Calculated properties

Li2LaIn (F-43m, #216) | r2SCAN | volume: 25 Å³/atom